{"formula": "α-cristobalite SiO2(101) surface with 4.9 single silanol groups per nm²", "case": "N atom (in C7H11NZr; bonded to 2 C and Zr; accepting an H bond from O) of the adsorbed product of the step O-Zr(C5H5)(NMe2)2* + H → O-Zr(C5H5)(NMe2)* + HNMe2 (earlier: ZrCp(NMe2)3 binds at O-H and loses NMe2 as HNMe2), coverage 0.61 per nm²", "xc": "PBEsol ΔSCF on r2SCAN+rVV10 geometries", "remark": "its lab check passed, but had no case like this; the product may have lower forms", "N 1s XPS binding energy referred to the vacuum level of the surface before adsorption and calibrated to a single measured peak [eV]": 403.14}
{"formula": "bare Ir(111) surface", "case": "N atom (bonded to 2 C and Ta; N-C 1.45 to 1.47 Å, N-Ta 2.06 Å) of intact adsorbed Ta(NMe2)5, coverage 0.98 per nm²", "xc": "PBEsol ΔSCF on r2SCAN+rVV10 geometries", "remark": "its lab check passed, but had no case like this; partly dissociated, with a bond stretched by over 18%", "binding energy of the N 1s photoemission line (zero at the Fermi level, calibrated using one measured line) [eV]": 397.94}
{"formula": "β-Si3N4(0001) with 6.0 NH2 and 6.0 NH per nm²", "case": "surface N atom (bonded to 3 Si, and to Ru of the adsorbate; 1.1 Å below the adsorbate-free surface's top heavy atom) beside the adsorbed product of the step N-H* + RuCp2 → N-Ru(C5H5)* + CpH, coverage 0.67 per nm²", "xc": "r2SCAN ΔSCF on r2SCAN+rVV10 geometries", "remark": "its lab check passed, but had no case like this; the product may have lower forms", "N 1s XPS binding energy referred to the vacuum level of the surface before adsorption and calibrated to a single measured peak [eV]": 400.96, "N 1s CLS relative to the substrate component [eV]": 0.54, "initial-state contribution to the N 1s core-level shift relative to the substrate peak [eV]": 0.68, "final-state component of the N 1s CLS (referenced to the substrate line) [eV]": -0.14}
{"formula": "clean CoSi2(111) with the surface stacking sequence Si/Co/Si", "case": "N atom (bonded to 2 H and C, and to Si of the surface) of intact adsorbed MeNH2, coverage 0.91 per nm²", "xc": "RPBE ΔSCF on r2SCAN+rVV10 geometries", "remark": "its lab check passed, but had no case like this", "binding energy of the N 1s photoemission line (zero at the Fermi level, calibrated using one measured line) [eV]": 400.93}
{"formula": "a-HfO2 (6.7 OH/nm²)", "case": "N atom (bonded to 2 N, and to Hf of the surface) of intact adsorbed benzotriazole, coverage 0.84 per nm²", "xc": "HSE06 ΔSCF on r2SCAN+rVV10 geometries", "remark": "its lab check passed, but had no case like this; one small patch, and a learned potential made the glass; less sure, as electrons probably drifted into a level that the hole pulls down", "N 1s XPS binding energy referred to the vacuum level of the surface before adsorption and calibrated to a single measured peak [eV]": 405.72}
{"formula": "HfO2/nitrided SiO2 bilayer on a (001)-oriented silicon substrate", "case": "N atom (bonded to 1 Si at 1.73 Å and 3 Hf at 2.23 to 2.42 Å; 0.3 Å into the amorphous HfO2 from the SiO2/HfO2 interface nearest the channel's upper face) in a stack", "xc": "HSE06 ΔSCF", "remark": "atoms' shifts narrowly missed their lab check; one small model of the interface", "Si-VBM-referenced N 1s binding energy Eb with single-line calibration to experiment [eV]": 396.32}
{"formula": "gaseous 1-dimethylamino-2-methyl-2-propanol (Hdmamp)", "case": "N atom (bonded to 3 C), isolated molecule", "xc": "PBEsol ΔSCF on r2SCAN+rVV10 geometries", "N 1s XPS binding energy on the vacuum scale with single-line experimental calibration [eV]": 404.97, "ΔEB(N 1s) relative to N bound to 3 H in NH3(g) [eV]": -0.55}
{"formula": "bare Si(100), with buckled dimers (p(2×2))", "case": "N atom (in C3H8N; bonded to 2 C, and to Si of the surface) of the adsorbed product of the step Hf(NEtMe)4 → Hf(NEtMe)3* + NEtMe*, coverage 0.85 per nm²", "xc": "PBEsol ΔSCF on r2SCAN+rVV10 geometries", "remark": "its lab check passed, but had no case like this; the product may have lower forms", "N 1s XPS binding energy referred to the vacuum level of the surface before adsorption and calibrated to a single measured peak [eV]": 403.11}
{"formula": "pristine TiN (100) facet", "case": "surface N atom (bonded to 5 Ti, and to In of the adsorbate; level with the adsorbate-free surface's top heavy atom) beside intact adsorbed InMe3, coverage 0.86 per nm²", "xc": "RPBE ΔSCF on r2SCAN+rVV10 geometries", "remark": "its lab check passed, but had no case like this", "binding energy of the N 1s photoemission line (zero at the Fermi level, calibrated using one measured line) [eV]": 397.10, "N 1s CLS relative to the substrate component [eV]": -0.12}
{"formula": "bare Cu(111)", "case": "N atom (bonded to H, N and C) of intact adsorbed benzotriazole, coverage 1.14 per nm²", "xc": "r2SCAN ΔSCF on r2SCAN+rVV10 geometries", "remark": "its lab check passed, but had no case like this", "binding energy of the N 1s photoemission line (zero at the Fermi level, calibrated using one measured line) [eV]": 401.04}
{"formula": "bare Ru(0001) surface", "case": "N atom (bonded to H and 2 Si) of intact adsorbed SiMe3(NHSiMe3), coverage 0.99 per nm²", "xc": "r2SCAN ΔSCF on r2SCAN+rVV10 geometries", "remark": "its lab check passed, but had no case like this; at best metastable, as a reacted form is lower", "binding energy of the N 1s photoemission line (zero at the Fermi level, calibrated using one measured line) [eV]": 397.43}
{"formula": "bare Rh(111)", "case": "N atom (bonded to H and 2 C, and to Rh of the surface) of intact adsorbed pyrrole, coverage 1.01 per nm²", "xc": "RPBE ΔSCF on r2SCAN+rVV10 geometries", "remark": "its lab check passed, but had no case like this", "binding energy of the N 1s photoemission line (zero at the Fermi level, calibrated using one measured line) [eV]": 400.22}
{"formula": "a-HfO2 between two TiN(001) contacts", "case": "N atom (bonded to 6 Ti at 2.11 to 2.13 Å; 4.2 Å into the electrode from the electrode's outer plane) in a stack", "xc": "PBEsol ΔSCF on r2SCAN geometries", "remark": "atoms' shifts narrowly missed their lab check; one small model of the interface; the stack has a lower, rebuilt form", "nitrogen 1s photoelectron binding energy Eb below the Fermi level, calibrated to one experimental reference line [eV]": 397.36, "N 1s binding energy shift relative to the average peak position in the electrode interior [eV]": 0.00, "initial-state N 1s binding-energy shift with respect to the average line position in the electrode interior [eV]": 0.00, "N 1s BE shift due to final-state effects, relative to the mean BE inside the electrode [eV]": 0.00}
{"formula": "pristine AlN (10-10) facet", "case": "N atom (bonded to 2 H and C, and to Al of the surface; donating an H bond to N) of intact adsorbed aniline, coverage 1.08 per nm²", "xc": "r2SCAN ΔSCF on r2SCAN+rVV10 geometries", "remark": "its lab check passed, but had no case like this", "N 1s XPS binding energy referred to the vacuum level of the surface before adsorption and calibrated to a single measured peak [eV]": 405.79, "N 1s CLS relative to the substrate component [eV]": 4.68, "initial-state contribution to the N 1s core-level shift relative to the substrate peak [eV]": 3.66, "final-state component of the N 1s CLS (referenced to the substrate line) [eV]": 1.02}
{"formula": "clean anatase TiO2(101)", "case": "N atom (in C2H6N; bonded to 2 C, and to Ti of the surface) of the adsorbed product of the step SiMe3(NMe2) → SiMe3* + NMe2*, coverage 0.86 per nm²", "xc": "HSE06 ΔSCF on r2SCAN+rVV10 geometries", "remark": "its lab check passed, but had no case like this; the product may have lower forms", "N 1s XPS binding energy referred to the vacuum level of the surface before adsorption and calibrated to a single measured peak [eV]": 403.14}
{"formula": "clean amorphous InGaZnO4", "case": "N atom (bonded to 2 H and N, and to Zn of the surface; donating an H bond to O; one of 2 alike) of intact adsorbed N2H4, coverage 0.86 per nm²", "xc": "HSE06 ΔSCF on r2SCAN+rVV10 geometries", "remark": "its lab check passed, but had no case like this; one small patch, and a learned potential made the glass", "N 1s XPS binding energy referred to the vacuum level of the surface before adsorption and calibrated to a single measured peak [eV]": 407.69}
{"formula": "bare Mo(110)", "case": "N atom (in H6NSi3; bonded to 3 Si, and to Mo of the surface) of reacted trisilylamine (split into H7NSi3 (on Mo) and 2 × H (on Mo)), coverage 0.89 per nm²", "xc": "RPBE ΔSCF on r2SCAN+rVV10 geometries", "remark": "its lab check passed, but had no case like this; other products may be lower", "binding energy of the N 1s photoemission line (zero at the Fermi level, calibrated using one measured line) [eV]": 397.30}
{"formula": "amorphous HfO2 film on amorphous In3GaZn2O8", "case": "added N atom (bonded to 1 H at 1.01 Å, 1 O at 1.43 Å, 1 Zn at 1.94 Å and 1 In at 2.12 Å; 2.0 Å into the amorphous In3GaZn2O8 from the interface) at N on O's site with added H (charge +2; 1.6 Å into the amorphous In3GaZn2O8 from the interface) in a stack", "xc": "HSE06 ΔSCF", "remark": "atoms' shifts narrowly missed their lab check; one small model of the interface; includes a wider rearrangement of the stack; a lower structure may be missing", "energy of the N 1s core level below the valence band maximum (VBM) of amorphous In3GaZn2O8, calibrated to a single measured line [eV]": 397.12}
{"formula": "a-Al2O3 between two TaN(001) contacts", "case": "N atom (bonded to 6 Ta at 2.20 to 2.27 Å; 4.4 Å into the electrode from the electrode's outer plane) in a stack", "xc": "LAK ΔSCF on r2SCAN geometries", "remark": "atoms' shifts narrowly missed their lab check; one small model of the interface; the stack has a lower, rebuilt form", "nitrogen 1s photoelectron binding energy Eb below the Fermi level, calibrated to one experimental reference line [eV]": 397.98, "N 1s binding energy shift relative to the average peak position in the electrode interior [eV]": 0.02}
{"formula": "pristine GaN (10-10) facet", "case": "N atom (in C6H18HfN3; bonded to 2 C and Hf, and to Ga of the surface; one of 2 alike) of the adsorbed product of the step Hf(NMe2)4 → Hf(NMe2)3* + NMe2*, coverage 1.01 per nm²", "xc": "r2SCAN ΔSCF on r2SCAN+rVV10 geometries", "remark": "its lab check passed, but had no case like this; the product may have lower forms", "N 1s XPS binding energy referred to the vacuum level of the surface before adsorption and calibrated to a single measured peak [eV]": 403.98, "N 1s CLS relative to the substrate component [eV]": 2.19, "initial-state contribution to the N 1s core-level shift relative to the substrate peak [eV]": 1.36, "final-state component of the N 1s CLS (referenced to the substrate line) [eV]": 0.83}